Simulation summary

## glassy InGaZnO₄, O atom (bonded to 1 In, 1 Ga and 2 Zn; 3.98 Å from the defect) at an O vacancy holding one H (charge +1; as H on metal; the missing O was bonded to 1 In, 2 Ga and 1 Zn; nearest metals Zn at 2.0 Å, Ga at 2.2 Å, In at 2.3 Å, Zn at 3.3 Å and Ga at 3.4 Å)
HSE06 on r2SCAN geometries results
remark: such values missed their lab check; a learned potential made the glass; includes a lasting rearrangement of the glass; the sign means little, as η is near 1
electric quadrupole coupling constant C_Q of the O-17 nucleus: 1.30 MHz